Simulation summary

According to PW91, Cu<sub>2</sub>CoMnO<sub>4</sub> (I-4m2) has a magnetic moment per atom of 0.67 μ_B/atom.

According to WC, rock-salt iron mononitride (remark: not the ground state) has a magnetic moment per atom of 0.90 μ_B/atom.

At the rev-vdW-DF2 level, CuSn<sub>2</sub>GeO<sub>4</sub> (Cm) shows a magnetic moment per atom of 0.05 μ_B/atom.

According to rev-vdW-DF2, MoReS4 (P-6m2) has a magnetic moment per atom of 0.05 μ_B/atom.

At the rVV10 level, Hf3Co3GeSi2 (P-62m) shows a magnetic moment per atom of 0.09 μ_B/atom.

At the HSE06 level, Li<sub>2</sub>CoTiO<sub>4</sub> (C2/m) shows a magnetic moment per atom of 0.12 μ_B/atom.

According to r2SCAN, MnCo<sub>2</sub>Cr<sub>2</sub>O<sub>8</sub> (C2/m) has a magnetic moment per atom of 0.08 μ_B/atom.

According to PBE, Ca<sub>2</sub>Co<sub>5</sub>C<sub>4</sub> (Fmmm) has a magnetic moment per atom of 0.04 μ_B/atom.

At the PBEsol level, Fe<sub>2</sub>OS (P-6m2) (at 10 gigapascals) shows a magnetic moment per atom of 0.67 μ_B/atom.

At the r2SCAN level, BaMn3Sn4O12 (Im-3) shows a magnetic moment per atom of 0.25 μ_B/atom.

At the PBE+U level, Ba<sub>2</sub>GdInTe<sub>5</sub> (Cmc2<sub>1</sub>) shows a magnetic moment per atom of 0.78 μ_B/atom.

According to PBE, As<sub>2</sub>TaOsO<sub>8</sub> (I-4) has a magnetic moment per atom of 0.06 μ_B/atom.

At the r2SCAN level, Sr<sub>2</sub>Ni<sub>2</sub>O<sub>5</sub> (Pbam) shows a magnetic moment per atom of 0.24 μ_B/atom.

At the PBEsol level, MnFePtPd (Pmmm) (at 2.5 gigapascals) shows a magnetic moment per atom of 0.00 μ_B/atom.

At the PW91 level, chromium nitride (I4/mmm) (+2.4% (001) biaxial strain, out-of-plane dimension fixed) shows a magnetic moment per atom of 0.00 μ_B/atom.

At the PBE level, FePb<sub>2</sub>TaS<sub>6</sub> (Fm-3m) shows a magnetic moment per atom of 0.43 μ_B/atom.